r²SCAN run on AgNi2Pd3V6 in C2/m finished: density ρ = 8.835 g/cm3, avg. NN distance r_NN = 2.560 Å, unit cell dimension a = 9.423 Å, unit cell dimension b = 5.218 Å, unit-cell edge length c = 6.509 Å, angle between the a and c axes of the conventional cell = 93.07 °
GGA-PBEsol run on TiSb3P in Pm finished: density ρ = 6.333 g/cm3, avg. NN distance r_NN = 2.631 Å, unit cell dimension a = 6.095 Å, unit cell dimension b = 3.227 Å, unit-cell edge length c = 6.421 Å, angle between the a and c axes of the conventional cell = 112.8 °
r²SCAN run on ordered Hf2.5Ti0.5Si2 in P4/m finished: density ρ = 9.989 g/cm3, avg. NN distance r_NN = 2.596 Å, unit cell dimension a = 6.899 Å, unit-cell edge length c = 3.677 Å, mean bond length at the Hf site for 4-fold coordination = 2.730 Å, mean bond length at the Ti site for 4-fold coordination = 2.709 Å
r²SCAN run on Au3Ba6As2P in Immm finished: density ρ = 7.050 g/cm3, avg. NN distance r_NN = 3.419 Å, unit cell dimension a = 5.616 Å, unit cell dimension b = 7.944 Å, unit-cell edge length c = 16.85 Å, mean bond length at the P site for 8-fold coordination = 3.409 Å
GGA-PBEsol run on Pd5NiCo6Fe4 in P-1 finished: density ρ = 10.00 g/cm3, avg. NN distance r_NN = 2.520 Å, unit cell dimension a = 5.155 Å, unit cell dimension b = 5.156 Å, unit-cell edge length c = 8.519 Å, mean bond length at the Ni site for 12-fold coordination = 2.585 Å
GGA-PBEsol run on BaAg2SnTe2SSe in P1 finished: density ρ = 5.980 g/cm3, avg. NN distance r_NN = 2.644 Å, unit cell dimension a = 6.498 Å, unit cell dimension b = 6.597 Å, unit-cell edge length c = 6.933 Å, mean bond length at the S site for 2-fold coordination = 2.480 Å
r²SCAN run on Nb12TiTa2 in I4/m finished: density ρ = 9.407 g/cm3, avg. NN distance r_NN = 2.826 Å, unit cell dimension a = 7.370 Å, unit-cell edge length c = 9.909 Å, mean bond length at the Ti site for 14-fold coordination = 3.044 Å, mean bond length at the Ta site for 14-fold coordination = 3.050 Å
r²SCAN run on SnPbCd3Se2Te3 in C2 finished: density ρ = 7.097 g/cm3, avg. NN distance r_NN = 2.943 Å, unit cell dimension a = 7.452 Å, unit cell dimension b = 21.55 Å, unit-cell edge length c = 7.441 Å, angle between the a and c axes of the conventional cell = 109.5 °
GGA-PBEsol run on Fe2Co5NiPd4 in Cm finished: density ρ = 10.16 g/cm3, avg. NN distance r_NN = 2.499 Å, unit cell dimension a = 11.01 Å, unit cell dimension b = 3.587 Å, unit-cell edge length c = 8.200 Å, angle between the a and c axes of the conventional cell = 116.0 °
r²SCAN run on Au5Sn in C2/m finished: density ρ = 16.55 g/cm3, avg. NN distance r_NN = 2.938 Å, unit cell dimension a = 5.132 Å, unit cell dimension b = 8.852 Å, unit-cell edge length c = 5.137 Å, angle between the a and c axes of the conventional cell = 108.4 ° [measured: Au5Sn (ζ', hcp, R32): density 17.08 g/cm³]
r²SCAN run on SiO2 in C2/m finished: density ρ = 4.074 g/cm3, avg. NN distance r_NN = 1.769 Å, unit cell dimension a = 12.88 Å, unit cell dimension b = 2.674 Å, unit-cell edge length c = 4.271 Å, angle between the a and c axes of the conventional cell = 92.45 ° [measured: SiO2 (amorphous, fused quartz glass): density 2.2 g/cm³ (293 K)]
r²SCAN run on Sn3AlIr2Cd2 in Cm finished: density ρ = 10.27 g/cm3, avg. NN distance r_NN = 2.704 Å, unit cell dimension a = 9.807 Å, unit cell dimension b = 4.037 Å, unit-cell edge length c = 8.108 Å, angle between the a and c axes of the conventional cell = 91.00 °
HSE run on AlGa5PAs2Sb3 in Cm finished: density ρ = 5.038 g/cm3, avg. NN distance r_NN = 2.476 Å, unit cell dimension a = 13.77 Å, unit cell dimension b = 4.154 Å, unit-cell edge length c = 11.74 Å, angle between the a and c axes of the conventional cell = 115.3 °
GGA-PBEsol run on Sr2CuF8 in C2/m finished: density ρ = 3.881 g/cm3, avg. NN distance r_NN = 2.046 Å, unit cell dimension a = 9.935 Å, unit cell dimension b = 7.483 Å, unit-cell edge length c = 4.658 Å, angle between the a and c axes of the conventional cell = 105.0 °
r²SCAN run on TaAgSeS2 in Cmcm finished: density ρ = 7.172 g/cm3, avg. NN distance r_NN = 2.517 Å, unit cell dimension a = 3.436 Å, unit cell dimension b = 14.92 Å, unit-cell edge length c = 7.804 Å, mean bond length at the S site for 4-fold coordination = 2.633 Å
r²SCAN run on Au4Pt4Ti in Cm finished: density ρ = 18.42 g/cm3, avg. NN distance r_NN = 2.736 Å, unit cell dimension a = 12.15 Å, unit cell dimension b = 3.941 Å, unit-cell edge length c = 8.577 Å, angle between the a and c axes of the conventional cell = 134.8 °
HSE run on La3Cu4SbO4S2Se2 in I4mm finished: density ρ = 6.537 g/cm3, avg. NN distance r_NN = 2.346 Å, unit cell dimension a = 5.590 Å, unit-cell edge length c = 17.53 Å, mean bond length at the Sb site for 4-fold coordination = 2.133 Å, mean bond length at the La site for 4-fold coordination = 2.406 Å
rev-vdW-DF2 run on In2Al2Ga4Te3SeS4 in Cm finished: density ρ = 4.481 g/cm3, avg. NN distance r_NN = 2.513 Å, unit cell dimension a = 33.06 Å, unit cell dimension b = 3.908 Å, unit-cell edge length c = 6.748 Å, angle between the a and c axes of the conventional cell = 101.6 °
r²SCAN run on Pb3GeO8 in P2 finished: density ρ = 9.058 g/cm3, avg. NN distance r_NN = 2.000 Å, unit cell dimension a = 4.859 Å, unit cell dimension b = 5.847 Å, unit-cell edge length c = 5.311 Å, angle between the a and c axes of the conventional cell = 92.63 °
r²SCAN run on LuScV3O8 in Cm finished: density ρ = 5.681 g/cm3, avg. NN distance r_NN = 1.989 Å, unit cell dimension a = 10.75 Å, unit cell dimension b = 5.807 Å, unit-cell edge length c = 5.001 Å, angle between the a and c axes of the conventional cell = 110.4 °
r2SCAN+D3(BJ) run on SnTiHf2Te2S6 in Pm finished: density ρ = 5.491 g/cm3, avg. NN distance r_NN = 2.549 Å, unit cell dimension a = 8.900 Å, unit cell dimension b = 3.627 Å, unit-cell edge length c = 9.101 Å, angle between the a and c axes of the conventional cell = 91.59 °
r²SCAN run on MgGa2S2Te2 in P1 finished: density ρ = 4.190 g/cm3, avg. NN distance r_NN = 2.417 Å, unit cell dimension a = 5.795 Å, unit cell dimension b = 5.980 Å, unit-cell edge length c = 6.756 Å, mean bond length at the S site for 3-fold coordination = 2.363 Å
HSE run on SrBa3N2FBr in Pm finished: density ρ = 5.224 g/cm3, avg. NN distance r_NN = 2.782 Å, unit cell dimension a = 6.945 Å, unit cell dimension b = 3.997 Å, unit-cell edge length c = 14.53 Å, angle between the a and c axes of the conventional cell = 99.12 °
GGA-PBEsol run on RbTlIn2Cl4 in P2/m finished: density ρ = 4.271 g/cm3, avg. NN distance r_NN = 3.165 Å, unit cell dimension a = 7.783 Å, unit cell dimension b = 4.501 Å, unit-cell edge length c = 7.785 Å, angle between the a and c axes of the conventional cell = 109.5 °
r²SCAN run on Hg2Zn2Cd2S3Se3 in Cm finished: density ρ = 5.983 g/cm3, avg. NN distance r_NN = 2.467 Å, unit cell dimension a = 18.12 Å, unit cell dimension b = 4.129 Å, unit-cell edge length c = 8.314 Å, angle between the a and c axes of the conventional cell = 103.4 °
r²SCAN run on LaY2Fe9 in R-3m finished: density ρ = 7.041 g/cm3, avg. NN distance r_NN = 2.640 Å, unit cell dimension a = 5.215 Å, unit-cell edge length c = 24.61 Å, mean bond length at the Fe site for 6-fold coordination = 2.555 Å
r²SCAN run on PbSrK2Ge2O7 in P3 finished: density ρ = 4.459 g/cm3, avg. NN distance r_NN = 1.977 Å, unit cell dimension a = 5.792 Å, unit-cell edge length c = 8.078 Å, mean bond length at the Pb site for 3-fold coordination = 2.221 Å, mean bond length at the Sr site for 3-fold coordination = 2.323 Å
r²SCAN run on RhCoRu2Ni2 in Cm finished: density ρ = 10.82 g/cm3, avg. NN distance r_NN = 2.527 Å, unit cell dimension a = 5.242 Å, unit cell dimension b = 8.376 Å, unit-cell edge length c = 6.855 Å, angle between the a and c axes of the conventional cell = 101.1 °
r2SCAN+D3(BJ) run on HfZr4SSe9 in Cm finished: density ρ = 5.655 g/cm3, avg. NN distance r_NN = 2.653 Å, unit cell dimension a = 32.59 Å, unit cell dimension b = 3.766 Å, unit-cell edge length c = 6.153 Å, angle between the a and c axes of the conventional cell = 90.03 °
r²SCAN run on Al8Co4Rh3Ir in P4/mmm (remark: doubtful) finished: density ρ = 7.949 g/cm3, avg. NN distance r_NN = 2.512 Å, unit cell dimension a = 5.841 Å, unit-cell edge length c = 5.832 Å, mean bond length at the Rh site for 8-fold coordination = 2.539 Å, mean bond length at the Ir site for 8-fold coordination = 2.552 Å
r²SCAN run on Al3GaSb2As2 in Cmm2 finished: density ρ = 4.343 g/cm3, avg. NN distance r_NN = 2.531 Å, unit cell dimension a = 8.371 Å, unit cell dimension b = 8.377 Å, unit-cell edge length c = 5.933 Å, mean bond length at the Sb site for 4-fold coordination = 2.632 Å
r²SCAN run on Cd2Ge2As3P in C2 finished: density ρ = 5.290 g/cm3, avg. NN distance r_NN = 2.439 Å, unit cell dimension a = 12.60 Å, unit cell dimension b = 5.948 Å, unit-cell edge length c = 5.907 Å, angle between the a and c axes of the conventional cell = 117.4 °